Simulation summary

rhombohedral lanthanum aluminum oxide, point defect Znᵢ, in the lowest-energy configuration along its migration path | DFT-PBEsol (remark: rough, as the host's stress is far from linear; not checked against measurements) | V_rel (q = +2, E_F = VBM) 17.8 Å^3 | relaxation volume of the defect with charge +2, electron chemical potential at the CBM 15.5 Å^3
AlH(CH₃) on Al/Rh-terminated RhAl(110) with 3.0 preadsorbed PF₃ per nm², 1.01 nm² of surface per periodic cell | rev-vdW-DF2 (remark: a bond is so stretched that an adsorbate may be little more than its pieces) | sum of net atomic Bader charges over the adsorbate 0.97 e | adsorption-induced work function change -0.32 eV | highest harmonic wavenumber of the adsorbate 3026 cm-1
V_O–H complex near the a-HfO₂/a-SiO₂ interface, 0.8 Å into the a-SiO₂ from interface 1 | DFT-r2SCAN (remark: one site in one model; not checked against measurements) | energy to release H to an interstitial site 4.0 Å into amorphous SiO₂, Fermi level at mid-gap of amorphous HfO₂ 0.60 eV
zinc-blende SiGe [F-43m], Mn on Si's site, an ordered alloy, charge -2, spin 5/2, about Td symmetry, nucleus: Si with 4 Ge at 2.37 to 2.41 Å, 3.94 Å from the atom with the most spin, mean of 12 alike | r²SCAN on HSE06 geometries (remark: a mean over unlike nuclei or directions) | net spin within the atom's Voronoi cell 0.018 electrons
InGaZnO₄ in a low-density amorphous state at 4.75 g/cm³, O atom (neighbours Ga at 1.90 Å (which has 4 O), Zn at 1.97 Å (4 O), In at 2.16 Å (5 O), In at 2.42 Å (5 O)), no defects, quench #5, broadening = 1 eV, energy calibrated to expt. ZnO peak | r²SCAN with half a core hole (remark: such values missed their lab check; a learned potential made the glass) | O K-edge absorption threshold (taken at a cross-section of 0.25 Mb) 531.87 eV | centroid energy of the O K-edge absorption spectrum between 528 and 548 eV 538.85 eV | O K-edge NEXAFS peak position (1st of 4) 534.8 eV | absorption peak position E_peak at the O K edge (peak 2 of 4) 536.3 eV | photon energy at the 3rd of 4 O K-edge absorption maxima 539.3 eV | position of the 4th of 4 absorption peaks at the O K edge 543.3 eV
Al1 As8 Ga7 [F-43m], point defect Ca_Ga, site 24g of an ordered alloy, 4 As neighbours, ⟨d⟩ = 2.46 Å | DD-RSH-CAM (remark: this method missed its lab check) | highest thermodynamically stable charge state 0.00 e | lower end of the stable charge-state range -1 e
cubic boron monoarsenide [F-43m], point defect Ti_B, lowest-energy structure taken separately for each charge | DD-r²SCAN (remark: not checked against measurements) | transition level ε(0/+1) measured from the VBM 0.55 eV | pressure coefficient of the (+1/0) charge transition level with respect to the valence band edge 39 meV/GPa | linear pressure coefficient of E_CBM − ε(+1/0) -46 meV/GPa
amorphous In-Ga-Zn oxide (In:Ga:Zn = 3:1:2), In atom (bonded to 6 O; 3.62 Å from the defect) at an O vacancy (charge 0; the missing O was bonded to 3 In and 1 Ga; nearest metals In at 1.5 Å, Ga at 1.8 Å, In at 2.3 Å, In at 2.4 Å and Zn at 3.0 Å) | LAK on r²SCAN geometries (remark: such values missed their lab check, which had only other elements; a learned potential made the glass; it may ionize in a larger cell) | ¹¹⁵In NMR quadrupolar coupling parameter C_Q 225 MHz
polar orthorhombic (Pca21) Hf0.5Zr0.5O2 with Lu on 6.25% of the cation sites and compensating vacancies on 1.56% of the O sites, clamped to the polar phase's (111) plane at +2% biaxial strain, in its own lowest orientation, one quasi-random Hf15Zr15Lu2O63 cell | DFT-r2SCAN (remark: not checked against measurements) | smallest pseudocubic lattice constant 5.104 angstrom | second-longest pseudocubic lattice parameter 5.135 angstrom | longest edge of the pseudocubic cell 5.314 angstrom
N₂H₄(ads) → NH₂NH(ads) + H(ads) on Ru(0001) at a CH₂CHCHCH₂ precoverage of 2.0 nm⁻², 1.02 nm² of surface per periodic cell | optB88-vdW//rev-vdW-DF2 (remark: the same calculation in rev-vdW-DF2 missed its lab check on clean surfaces' barriers; any barrier to entering the layer is left out) | saddle-point energy with respect to the gaseous reactant -0.40 eV
amorphous indium gallium zinc oxide with an atomic ratio of In:Ga:Zn = 4:2:3, nearest metal to an H on metal at an O vacancy holding one H (charge -1; with two electrons trapped on metals) | LAK ΔSCF on r²SCAN geometries (remark: not checked against measurements; a learned potential made the glass; most sites may ionize in a larger cell; some sites include a lasting rearrangement of the glass; most sites are probably less stable than at charge +1) | dispersion (1 s.d.) of indium 3d core-level shifts among the 6 such sites occupied by indium 0.28 eV
zinc-blende gallium(III) phosphide [F-43m], S_P–V_Ga, charge -1, spin 1/2, about Cs symmetry, nucleus: Ga with 4 P at 2.34 to 2.38 Å, 2.34 Å from the atom with the most spin, mean of 2 alike | PBEsol on HSE06 geometries | net spin within the atom's Voronoi cell 0.007 electrons
Al1 C1 Ti2 [P6₃/mmc], Ar diffusing interstitially, Ar kicks out Al and occupies its site during migration, slowest axis ∥ [001] | r²SCAN+rVV10 + harmonic transition-state theory on rescaled r²SCAN geometries and vibrations (remark: not checked against measurements; one hop wasn't confirmed by a DFT saddle, so a barrier may be higher; a lower path may have been missed; most of the impurity would be trapped at vacancies, so a measured diffusivity would be lower) | base-10 logarithm of the diffusivity D (m²/s) at 100 °C -87.3 | base-10 logarithm of the diffusivity D (m²/s) at 400 °C -50.7 | base-10 logarithm of the diffusivity D (m²/s) at 800 °C -33.8 | Arrhenius activation energy E_a of diffusion at 400 °C 6.08 eV | log10 of the diffusion pre-exponential factor D_0 (m²/s) at 400 °C -5.2
neutral hydrolysis of the Si–O bond in the Sn silicate model cluster SiF₃-OSn(OH)₃ in water, microsolvated by 3 additional waters, in pure water, associative channel | ωB97M-V/SMD//B3LYP-D4 (remark: this method missed its lab check; includes the metal's uptake of water; the metal may hold too few waters; forms with a further bridge, which can be much lower, were left out) | G(product complex) − G(separated reactants) at 25 °C -36.6 kJ mol⁻¹
gaseous TiCl(OMe), name: chloro(methoxo)titanium | binary-encounter-Bethe (BEB) theory on G0W0 levels//ωB97X-D3(BJ) (remark: not checked against measurements) | maximum total electron ionization cross section σ_max 12.5 Å² | energy of the electron-impact ionisation cross-section maximum 76 eV
rock-salt zirconium mononitride, point defect Pt_Zr | DFT-r2SCAN (remark: not checked against measurements) | P_min, lowest principal value of the elastic dipole tensor P_ij (P > 0 for expansion) 6.3 eV | middle principal value of the elastic dipole tensor P_ij (positive = expands the crystal) 7.1 eV | elastic dipole tensor, max. principal value (> 0 for expansion) 11.1 eV